Computed values

Calculations on a Zr atom occupying a Si lattice site neighboring a S atom occupying an O lattice site (Zr_{Si}–S_{O}) in low quartz (silicon dioxide) (minimum-energy configuration at every charge state) with HSE06 (remark: the supercell may bias an open shell's anisotropy; not checked against measurements) yield a lowest diagonal component of the elastic dipole tensor in its principal axes, for charge state +1 and a Fermi level at the valence band edge (positive if it swells the crystal) of -2.4 eV, a middle of the three eigenvalues of the elastic dipole P, charge state q = +1, Fermi level pinned at the VBM, P > 0 for expansion of 3.5 eV and a maximum eigenvalue of the elastic dipole tensor P_ij for q = +1 and E_F = E_VBM (positive = expansive) of 13.0 eV.
Calculations on dissociation of adsorbed C2H2 into 2 adsorbed CH on the Si-terminated Mo3Si(110) surface precovered with 11.8 N per nm² (simulation cell of 1.35 nm² in the surface plane) with RPBE//rev-vdW-DF2 (remark: the layer has a lower arrangement that the search missed; the surface itself rearranges; the layer rearranges into a lower form than its reference; may include a further rebuilding of the surface) yield an E_TS(covered) − E_TS(clean), both relative to the gas phase of 0.19 eV.
With rev-vdW-DF2, we obtain for the band of the bend of OH bonded to Hf (one mode per cell) at the reacting site before the step O-H* + O-Hf(OH)3* → (O)2Hf(OH)2* + H2O (earlier: HfCl4 binds at O-H and loses Cl as HCl, then H2O replaces the grafted group's Cl with OH, releasing HCl (three times)) on hydroxylated α-Al2O3(0001) with a bridging OH density of 15.3 nm⁻² (lateral cell size 1.4 nm²) (remark: not checked against measurements; less sure, as it couples to atoms that were held) an absolute IR intensity A per cell (E-field perpendicular to the surface) of 29 km/mol.
With HISS, we obtain for an O vacancy near the interface of Hf0.5Zr0.5O2/SiO2 on Si(001) (4.6 Å into the amorphous Hf0.5Zr0.5O2 from interface 2, the first interface of SiO2 with Hf0.5Zr0.5O2, at a site bonded to 2 Hf + 1 Zr, Fermi level at the VBM of Si, against O2 molecules) (remark: one site in one model; a nearby site is lower; a lower state of another sort isn't counted; not checked against measurements) a defect formation energy E_f for q = 0 of 6.39 eV.